Computed values

| Formula | Space group | Case | Functional | Theoretical bandgap [eV] |
|---|---|---|---|---|
| hexagonal LuTeH | No. 187 | (11$\bar{2}$0) surface plane, 9.6 Å thick film | HISS | 2.39 |
| Cd4Hg4Se2TeS5 | Cm | - | HSE06 hybrid DFT | 0.51 |
| monoclinic CaPtGe | No. 14 | - | optB86b-vdW | 0.00 |
| cubic NbWMo$_{2}$ | No. 216 | - | r2SCAN meta-GGA | 0.00 |